B1WC predicts that ordered Sn0.4Ge0.6S0.4Se0.6 in No. 160 has a calculated Eg^dir of 0.730 eV.

PBEsol+SOC gives K3PSe3S in No. 8 a calculated Eg^dir of 2.242 eV.

GGA-PBEsol gives Ba3Al2MoO9 (barium aluminum molybdenum oxide) in No. 164 a calculated Eg^dir of 1.783 eV.

HSE gives MgCN2 (magnesium carbodiimide) in No. 166 a calculated Eg^dir of 5.903 eV.